Relaxed structures from a DFT study of Ge on Ga's site near the interface of amorphous HfO2 on amorphous InGa3Zn2O8

They can include metastable forms and reference structures, such as a clean host or a free molecule. Learned potentials proposed many of the starting structures, and made any amorphous part.

A periodic cell (Ga59GeHf80In20O320Zn40, charge +1), relaxed in HSE06:
520
Lattice="11 11 0 -11 11 0 0 0 25.96" pbc="T T T"
O 6.268 8.388 0.02
O -2.824 12.404 0.022
O -4.719 8.354 0.07
Ga 0.841 15.799 0.192
O 0.679 12.279 0.308
O 0.6 1.415 0.461
Ga -9.198 9.33 0.567
Ge 1.933 9.376 0.565
O 4.584 5.668 0.718
O -6.679 10.947 0.695
O 4.415 10.915 0.686
O 4.502 16.705 0.709
O 0.611 8.244 0.768
O 0.481 19.072 0.832
Ga 0.939 4.597 0.863
O -7.569 8.416 0.895
O -0.758 16.803 0.943
In -1.39 2.44 0.984
O -0.581 5.934 1.014
O 3.415 8.402 0.964
Zn -6.383 12.921 0.958
Zn 4.736 12.867 1.012
In -1.271 13.385 1.096
O 7.731 9.934 1.31
O -3.246 10.04 1.285
Zn -4.023 11.811 1.54
O -3.809 5.765 1.718
Zn 7.148 7.931 1.744
Zn 7.265 11.805 1.699
O 1.793 16.5 1.661
O -3.786 16.801 1.694
Zn -4.002 7.812 1.814
In 9.812 9.823 1.816
O 1.818 5.955 1.934
O 1.664 10.415 1.934
O -9.928 10.373 1.95
Ga -6.493 9.684 2.098
In -1.335 9.718 2.065
Ga 4.575 9.74 2.128
Ga -9.578 12.341 2.144
Ga 1.271 12.281 2.108
O 6.226 13.585 2.123
Zn -5.199 15.469 2.064
Zn 5.684 15.542 2.062
O 3.131 12.961 2.216
O -4.895 13.521 2.201
Ga 0.443 17.751 2.246
O 0.793 3.323 2.332
O -7.797 12.875 2.299
O -1.928 18.789 2.347
In 3.69 6.551 2.403
Ga 0.356 7.021 2.377
O -2.1 7.706 2.406
O -0.861 11.749 2.413
O 9.364 11.885 2.436
O 0.632 14.08 2.363
In 3.413 17.719 2.406
O -2.083 3.693 2.515
Ga -2.111 5.563 2.613
O -2.183 14.604 2.567
Ga -2.12 16.501 2.561
Zn 2.655 14.789 2.718
O -5.821 7.967 2.84
O 5.28 8.018 2.813
O -5.125 10.854 3.019
O 5.797 11.041 3.013
O 1.662 18.808 3.139
O 0.253 8.624 3.343
O 4.232 15.903 3.364
O 4.38 4.855 3.505
O -7.639 10.047 3.516
O -0.448 16.739 3.545
Zn 3.123 3.287 3.565
O -0.415 5.827 3.618
Zn 7.547 13.876 3.594
Ga -9.505 9.604 3.701
O 3.534 9.947 3.682
Zn 4.033 11.957 3.709
Zn -3.549 13.79 3.695
Ga 1.657 9.808 3.808
Ga 0.374 4.207 3.942
Zn -6.705 11.73 3.881
Ga 0.241 15.072 3.9
O -9.838 11.871 4.033
O -0.687 20.673 3.966
O -2.035 10 4.146
O 1.17 11.65 4.145
O -2.854 5.955 4.346
O -2.873 17.079 4.282
Ga -3.92 10.433 4.4
Ga 6.779 10.676 4.498
In 10.096 11.842 4.464
In -1.945 18.965 4.463
In -2.086 7.895 4.577
In -0.971 11.866 4.564
O 1.948 15.274 4.578
O 3.282 7.066 4.697
Ga -5.707 7.754 4.724
Ga 5.416 7.995 4.684
O 7.089 8.9 4.7
O 2.031 4.371 4.775
O -4.1 8.652 4.869
O 8.057 11.979 4.945
O -3.05 12.222 4.885
O 3.409 17.91 4.869
O -0.606 3.019 4.983
O -0.666 13.967 5.044
O 6.599 14.482 5.106
O -4.523 14.651 5.079
O -7.331 13.006 5.158
Ga 3.517 16.067 5.178
Ga 3.61 5.312 5.257
O 3.669 12.874 5.3
Ga -3.882 16.256 5.525
Ga -3.85 5.125 5.594
O 5.686 6.442 5.638
O 1.581 9.349 5.639
O 1.595 20.339 5.572
O -5.273 6.258 5.727
O -5.113 11.136 5.801
O 5.898 11.254 5.994
In -9.117 12.211 6.01
In 1.887 12.235 6.084
Ga 2.702 19.028 6.139
Ga 2.755 8.102 6.15
Zn 5.039 13.846 6.186
Zn -6.004 13.979 6.199
O 4.568 8.707 6.341
O -6.499 8.623 6.393
O -1.279 18.911 6.415
O -0.19 0.345 6.524
O -1.244 7.88 6.458
O -0.229 11.338 6.577
Ga -3.678 12.096 6.664
Zn -0.018 20.341 6.664
Ga -0.518 3.404 6.773
Zn -0.016 9.327 6.763
Ga 7.479 12.143 6.771
Ga -0.541 14.441 6.811
O 4.083 4.606 6.9
O 4.018 15.449 6.853
Ga -6.22 10.334 7.022
Ga 4.755 10.404 7.121
O -3.142 16.25 7.239
O 1.066 2.611 7.319
O -0.451 5.133 7.316
O -3.061 5.185 7.283
O -7.926 11.03 7.337
O 1.038 13.648 7.347
O -0.498 16.185 7.273
Zn -5.335 7.207 7.389
Zn 5.664 7.235 7.405
O 3.039 10.999 7.42
O -1.896 2.34 7.534
O -4.737 13.315 7.53
Ga -1.868 6.598 7.626
O 6.327 13.332 7.589
O -1.92 13.419 7.568
Ga -1.906 17.639 7.595
O 2.108 7.385 7.696
O -2.738 10.812 7.696
O 1.998 18.429 7.712
O 8.327 10.783 7.777
O -3.601 7.656 8.183
O 7.401 7.69 8.174
Ga -1.183 11.747 8.161
Ga 9.937 11.661 8.185
Zn 0.947 5.89 8.283
Zn 0.883 16.906 8.302
O -5.208 10.423 8.526
O 5.793 10.412 8.612
In -3.348 14.632 8.645
O 0.424 20.833 8.635
In -3.296 3.612 8.691
O 0.465 9.757 8.67
Ga 4.203 4.688 8.839
Ga -3.564 9.431 8.794
Ga 7.459 9.438 8.842
Ga 4.21 15.656 8.771
O -6.469 6.636 8.876
O 4.574 6.683 8.909
Ga 2.22 10.34 8.942
Ga -8.768 10.356 8.86
Zn 1.792 2.659 9.025
Zn 1.778 13.67 9.049
O -0.789 6.897 9.211
Zn -5.532 12.499 9.157
Zn 5.49 12.544 9.2
O -7.217 13.877 9.152
O 3.772 13.87 9.177
O -0.819 17.917 9.193
Ga 2.842 18.385 9.43
Ga 2.87 7.399 9.463
O 2.401 5.468 9.611
O -7.539 9.175 9.553
O 3.479 9.18 9.608
O -4.987 15.647 9.599
O 6.016 15.635 9.56
O 2.344 16.463 9.594
Ga -0.278 8.693 10.012
O -9.022 11.777 9.953
O 1.953 11.787 9.993
O -1.124 11.994 9.997
O 9.931 12.011 10.016
Ga -0.262 19.711 9.994
O -2.068 9.338 10.063
O 8.96 9.34 10.107
O -3.84 13.072 10.055
O 7.204 13.057 10.092
In -4.687 6.644 10.175
In 6.317 6.66 10.216
O -2.127 4.166 10.448
O -4.592 8.844 10.432
O -2.153 15.181 10.411
O 6.442 8.842 10.472
O 1.351 7.825 10.601
O 1.338 18.838 10.588
Ga -1.439 5.873 10.681
Ga -6.157 9.864 10.686
Ga 4.889 9.894 10.693
Ga -1.45 16.876 10.662
O 1.141 3.151 10.762
O -6.167 11.68 10.756
O 4.845 11.712 10.786
O 1.092 14.162 10.768
Ga 8.34 11.943 11.008
Ga -2.714 11.964 10.992
O -2.853 6.877 11.127
Zn -10.491 11.453 11.122
Zn 0.45 11.463 11.112
In -7.66 12.994 11.202
In 3.328 12.997 11.22
O -2.849 17.878 11.153
Ga 1.857 4.804 11.425
Ga 1.828 15.815 11.403
Zn -3.764 14.508 11.537
Ga -3.06 8.833 11.627
Zn 7.261 14.475 11.575
O 3.556 4.019 11.688
O -0.018 5.327 11.689
Ga 7.97 8.822 11.667
O 3.516 15.024 11.697
O -0.042 16.341 11.693
O 0.07 9.597 11.822
O 0.1 20.61 11.838
O -5.897 6.668 11.864
O 5.088 6.679 11.892
In -0.697 3.149 12.033
In -0.725 14.16 12.047
O -3.313 10.704 12.179
O 7.72 10.694 12.197
O -6.489 9.352 12.39
O 4.562 9.392 12.406
Ga 4.738 5.057 12.543
Ga 1.143 8.036 12.484
O -2.638 13.123 12.475
O 8.394 13.104 12.497
Ga 4.723 16.056 12.521
Ga 1.14 19.042 12.486
O 0.022 1.293 12.811
O 2.115 6.316 12.818
O -0.006 12.295 12.812
O 2.102 17.328 12.815
O -8.153 11.962 12.929
O 2.826 11.955 12.932
O -4.763 15.117 12.987
O 6.21 15.095 12.971
Zn -5.291 8.05 13.187
Zn 5.718 8.066 13.204
O 1.294 3.728 13.336
O -3.389 8.261 13.318
O 1.268 14.728 13.349
O -0.397 7.413 13.401
O 7.621 8.254 13.354
O -0.396 18.425 13.417
Zn -0.609 10.419 13.45
Zn 10.407 10.422 13.463
Zn -7.541 10.221 13.634
Zn 3.461 10.226 13.629
O -1.279 4.201 13.803
O -1.296 15.212 13.818
Hf 0.257 5.528 13.87
Hf 0.251 16.533 13.875
O 2.122 8.618 14.036
Hf 1.586 1.95 14.101
Hf -3.579 11.806 14.082
Hf 7.433 11.798 14.087
Hf 1.574 12.947 14.102
O 2.115 19.622 14.053
O 4.301 5.239 14.382
O 4.298 16.249 14.364
Zn -2.076 7.494 14.498
Zn -2.059 18.497 14.532
Hf 3.19 6.93 14.703
O -2.071 10.685 14.711
O 8.943 10.681 14.725
O -5.258 13.027 14.717
O 5.748 13.013 14.716
Hf 3.184 17.933 14.707
O -6.07 7.942 14.962
O 4.936 7.93 14.975
O 0.53 10.773 15.046
Hf 5.722 15.005 15.042
O -10.464 10.777 15.067
Hf -5.261 15.015 15.057
O -4.868 10.622 15.273
O 6.147 10.607 15.273
O -2.511 13.132 15.33
O 8.495 13.127 15.331
O 1.668 5.688 15.362
O 1.663 16.695 15.367
O -7.692 10.584 15.531
O 3.303 10.579 15.529
O 3.052 13.444 15.492
O -7.952 13.451 15.503
O -3.684 5.045 15.579
O -0.921 5.947 15.608
O -3.676 16.055 15.621
O -0.917 16.946 15.625
O 0.432 2.171 15.764
Hf -1.873 4.092 15.794
O 0.434 13.161 15.773
Hf -1.865 15.092 15.814
O -3.045 7.911 16.122
Hf -1.049 11.837 16.101
Hf 9.954 11.841 16.109
Hf -6.396 11.992 16.111
Hf 4.621 11.971 16.117
Hf -9.418 9.452 16.163
Hf 1.578 9.456 16.151
O -3.019 18.907 16.156
Hf -4.838 8.855 16.43
Hf 6.18 8.85 16.43
O 2.723 7.684 16.591
O 2.724 18.685 16.601
O 0.006 8.098 16.702
O 0.007 19.104 16.729
O -0.043 4.111 17.045
O -5.589 14.927 17.046
O 5.416 14.934 17.031
Hf 0.678 6.192 17.071
O -0.043 15.096 17.053
Hf 0.678 17.188 17.085
Hf 1.829 2.981 17.156
Hf 1.844 13.977 17.151
O -5.514 7.171 17.546
O -0.897 10.366 17.484
O 10.098 10.382 17.517
O 5.502 7.165 17.559
O -5.074 12.187 17.63
O 5.966 12.195 17.617
O -2.556 4.268 17.702
Hf -1.867 8.481 17.719
O -2.551 15.245 17.732
Hf -4.158 5.603 17.8
Hf -4.147 16.588 17.824
Hf -1.859 19.485 17.759
O -1.469 1.838 17.885
O -3.517 9.679 17.904
O 4.939 9.697 17.899
O 7.486 9.67 17.922
O -8.843 10.103 17.897
O 2.123 10.1 17.895
O -1.468 12.797 17.89
O -7.518 12.868 17.897
O 3.514 12.857 17.878
O 2.17 4.816 18.017
O -6.055 9.683 17.951
O 2.175 15.817 18.008
Hf -7.316 8.057 18.446
Hf 3.706 8.057 18.422
O 1.035 1.784 18.578
O 1.075 12.785 18.572
O -2.753 6.837 18.655
O -2.751 17.818 18.685
Hf -5.742 13.819 18.817
Hf 5.294 13.825 18.802
Hf -0.94 3.65 18.895
O -0.239 5.758 18.909
Hf -0.933 14.606 18.904
O -0.239 16.727 18.922
O 1.674 7.502 18.976
O 1.657 18.489 18.991
Hf -4.631 10.906 19.213
Hf 6.423 10.929 19.219
Hf -0.965 11.361 19.258
Hf 10.085 11.438 19.256
Hf -8.354 11.498 19.332
Hf 2.678 11.494 19.304
O -4.909 15.721 19.447
O 6.07 15.755 19.416
O -0.862 8.449 19.526
O -0.862 19.395 19.561
O 3.843 6.43 19.669
O 3.829 17.426 19.669
O -4.115 13.067 19.816
O 6.925 13.09 19.815
Hf 1.774 5.616 19.922
Hf 1.773 16.592 19.921
O -6.409 11.925 20.008
O 4.64 11.925 19.98
O -7.759 9.395 20.107
O 3.278 9.413 20.059
O -2.684 10.776 20.12
O 8.38 10.799 20.117
O -2.157 4.527 20.23
O -10.225 10.76 20.168
O 0.759 10.784 20.194
O 0.734 14.86 20.334
O -2.127 15.484 20.29
O 0.712 3.907 20.357
Hf -1.549 6.506 20.428
O -1.123 13.029 20.442
O 4.186 14.427 20.422
Hf -1.534 17.471 20.444
O -1.143 2.088 20.484
Hf 0.986 8.758 20.477
O -6.822 14.435 20.453
Hf 0.964 19.748 20.517
O 6.159 9.73 20.915
O -4.909 9.744 20.956
O 2.389 12.562 21.137
Hf 4.719 5.321 21.196
O -8.68 12.612 21.169
Hf 4.725 16.309 21.174
O 0.406 6.815 21.255
O -2.986 7.673 21.291
Hf -3.441 14.265 21.274
Hf 7.636 14.264 21.291
O 0.409 17.763 21.278
O -2.922 18.67 21.33
Hf 0.572 13.218 21.496
Hf 0.53 2.318 21.586
O 2.652 5.597 21.745
O 2.652 16.567 21.745
Hf 4.376 9.039 21.835
Hf -2.966 9.61 21.804
Hf 8.123 9.617 21.797
Hf -6.661 9.037 21.89
O -0.828 9.449 21.929
O -0.701 20.467 21.937
O -4.391 4.881 21.975
O -5.735 7.169 22.025
O 5.29 7.18 22.009
Hf -6.826 13.015 22.012
Hf 4.235 12.995 21.971
O -4.387 15.907 21.997
O 2.3 8.444 22.099
O 2.278 19.414 22.163
O -1.918 5.687 22.419
O 4.272 10.95 22.51
O 6.242 13.137 22.508
O -4.819 13.152 22.528
O -1.878 16.7 22.514
O -6.828 10.973 22.566
Hf -3.759 6.635 22.92
O -2.329 13.765 22.902
O 4.233 14.941 22.895
O -6.816 14.959 22.928
Hf -3.762 17.68 22.945
O -2.307 2.859 22.97
Hf 1.627 6.779 23.069
O 0.465 14.402 23.101
Hf 1.625 17.735 23.074
O 0.471 3.491 23.192
O 0.451 11.862 23.243
O 0.426 0.968 23.318
O -3.817 8.64 23.503
O 7.174 8.725 23.463
O 8.698 10.734 23.481
O -2.427 10.773 23.488
Hf -0.447 10.134 23.707
Hf -0.308 21.146 23.744
Hf -1.323 15.295 23.818
Hf -1.319 4.462 23.927
O 0.436 8.304 23.99
O -6.715 8.93 24.045
O 4.302 8.913 24.001
O 3.198 12.67 24.033
O 0.346 19.183 23.975
O -7.854 12.76 24.133
O 0.216 5.865 24.288
O 3.097 6.347 24.429
Hf -3.915 13.197 24.399
Hf 7.121 13.207 24.389
O 3.12 17.337 24.392
O -5.175 5.936 24.475
O 5.777 5.96 24.456
Hf 4.068 10.874 24.541
O 0.297 16.751 24.506
Hf -7.093 10.866 24.592
Hf 1.296 13.155 24.638
Hf 1.246 2.277 24.731
O -2.437 6.47 24.723
O -4.912 11.309 24.749
O 6.125 11.299 24.656
Hf 4.085 4.463 24.817
Hf 4.138 15.451 24.777
O -2.582 17.719 24.762
O -9.078 10.29 24.991
O -2.992 14.966 24.963
Hf -3.512 9.87 25.143
Hf 7.542 9.926 25.131
O 2.107 10.232 25.053
O -2.905 3.856 25.166
Hf -6.362 7.423 25.337
Hf 4.653 7.443 25.299
Hf -0.71 7.318 25.351
O -1.484 9.292 25.403
O -5.589 14.01 25.436
O 5.418 13.974 25.401
Hf -0.806 18.331 25.38
O -0.344 14.452 25.525
O 2.323 14.806 25.457
O -1.369 20.422 25.497
O -0.284 3.62 25.632
O 2.33 3.862 25.706
Zn -3.761 5.449 25.805
Zn -3.771 16.501 25.773
O 8.199 12.221 25.86
